formula & space group & case & functional & remark & CQ(¹⁷O) [MHz] & N↑ − N↓ in the atom's Voronoi cell [electrons] \\
\hline
alpha-quartz SiO2 & P3221 & Sn on Si's site, charge -1, spin 1/2, about C1 symmetry, nucleus: O with 1 Si at 1.58 Å and 1 Sn at 1.98 Å, 1.98 Å from the atom with the most spin & r²SCAN on HSE06 geometries & a lower, rearranged state exists & -4.38 & 0.040 \\